Task: estimate the transition-state theory on r²SCAN+rVV10 result for the reaction O-H* + SiCl4 → O-SiCl3* + HCl (first ligand exchange) on amorphous SiO2 with an areal OH density of 4.1 groups/nm² (1.45 nm² cell) (remark: this method missed its lab check on barriers; one patch of a glass that a learned potential made).
Answer: common logarithm of the barrier-crossing frequency per free site, in s⁻¹, from the gas at 1 Torr and 100 °C -7.1, common logarithm of the barrier-crossing frequency per free site, in s⁻¹, from the gas at 1 Torr and 200 °C -5.6, common logarithm of the barrier-crossing frequency per free site, in s⁻¹, from the gas at 1 Torr and 300 °C -4.5, common logarithm of the barrier-crossing frequency per free site, in s⁻¹, from the gas at 1 Torr and 400 °C -3.8, log10 k_ads→TS (k in s⁻¹) at 100 °C -3.6 and log10 k_ads→TS (k in s⁻¹) at 200 °C -0.5

Task: estimate the HSE06 on r²SCAN geometries result for a Zn atom (bonded to 3 O; to 4 O without the defect; 2.70 Å from the defect) at an O vacancy holding one H (charge +1; as H on metal; the missing O was bonded to 2 Ga and 1 Zn; nearest metals Ga at 1.8 Å, Ga at 2.1 Å, Zn at 2.7 Å, In at 3.6 Å and In at 3.9 Å) in low-density amorphous InGaZnO4 (5.24 g/cm³) (remark: such values missed their lab check; a learned potential made the glass).
Answer: ⁶⁷Zn quadrupolar coupling constant C_Q 54.2 MHz